Simulation summary

crystal	symmetry	case	functional	remark	E_f [eV per atom]
HfTa2SiGe	Pmc21, No. 26	-	PET-MAD-S 1.6 (machine-learned potential)	-	-0.58
MgCdHf2Ti2O10	Cm, No. 8	-	r²SCAN	-	-3.24
RhTeBr	P3m1, No. 156	-	LDA+SOC	-	-0.55
In2SeS	Imm2, No. 44	two-dimensional crystal, number of layers: 1	PBEsol+D3(BJ)	doubtful: it includes the strain energy of another functional's geometry	-0.43
SrCa5HfO8	Immm	-	r²SCAN	-	-3.36
SrPtIn	P-62m, No. 189	-	HSE06	doubtful: it includes the strain energy of another functional's geometry	-0.82
Cd2Hg8Se3S5Te2	C2, No. 5	-	MS1	doubtful: it includes the strain energy of another functional's geometry	-0.24
In2BiSb3	P-6m2, No. 187	-	r²SCAN	-	0.14
Sb4Se3	R-3m, No. 166	-	rev-vdW-DF2	-	-0.19
MnPt8	I4/mmm, No. 139	-	r²SCAN	doubtful: it includes the strain energy of another functional's geometry	-0.24
MoWO4F4	C2/m	-	r2SCAN+rVV10	-	-2.54
CoPt3Ni2Cu2Al8	I4mm	-	r²SCAN	-	-0.70
W2O3IBr3	Cm, No. 8	-	rev-vdW-DF2	-	-1.44
Mg5MnPt6	Immm	-	HSE06	doubtful: it includes the strain energy of another functional's geometry	-0.96
InGaTe3	P21/c, No. 14	-	MS2	doubtful: it includes the strain energy of another functional's geometry	-0.27
Sr2TiO3F2	P4/nmm, No. 129	-	PBEsol	-	-3.44